Computed values

| crystal | symmetry | case | functional | result |
|---|---|---|---|---|
| La3HfBi5 | P6_3/mcm | Ta atom occupying a Hf lattice site (Ta(Hf)), sublattice concentration 1/4 | r2SCAN+SOC | DOS within ~0.4 eV of E_F 0.302 states/eV per atom |
| Ti2Pt2Pd | P4/mbm | neutral H interstitial defect (H(i)), calculated in a cell of 30 atoms | rMS-RPBEl | DOS within ~0.4 eV of E_F 0.621 states/eV per atom |
| Sr2RuGa | R3m | - | HSE03 | DOS within ~0.4 eV of E_F 0.607 states/eV per atom |
| BaSrMg2Si2 | P4mm | neutral Si vacancy (V(Si)) (site 2 of 2), calculated in a cell of 24 atoms | HSE | DOS within ~0.4 eV of E_F 0.277 states/eV per atom |
| Ru2CoNiAl4 | P4/mmm | - | r²SCAN | DOS within ~0.4 eV of E_F 0.256 states/eV per atom |
| ZrPtSe2Te2 | P-3m1 | - | r²SCAN | DOS within ~0.4 eV of E_F 0.284 states/eV per atom |
| Ba6NO3F2 | C2/m | Cs atom occupying a Ba lattice site (Cs(Ba)) (site 2 of 2), sublattice concentration 1/18 | r²SCAN | DOS within ~0.4 eV of E_F 0.162 states/eV per atom |
| Cu3AsS4 | I-42m | - | LDA | DOS within ~0.4 eV of E_F 0.260 states/eV per atom |
| Cu3SbSe4 | P-43m | neutral Sb vacancy (V(Sb)), calculated in a cell of 32 atoms | GGA-PBEsol | DOS within ~0.4 eV of E_F 0.588 states/eV per atom |
| Ta2CoAl3 | R-3m | Ti atom occupying a Ta lattice site (Ti(Ta)), sublattice concentration 1/8 | HSE | DOS within ~0.4 eV of E_F 0.511 states/eV per atom |
| FeRhCo2N | P2/m | O substituting for N, 1 in 6 | HSE | DOS within ~0.4 eV of E_F 0.245 states/eV per atom; spin polarisation near the Fermi level -71.48 %; net magnetic moment of the simulation cell (spin only) 46.26 μB; largest on-site spin moment 3.384 μB |
| orthorhombic NiGe | Pnma | (010) surface, 5.1 Å film | vdW-DF-cx | DOS within ~0.4 eV of E_F 0.546 states/eV per atom |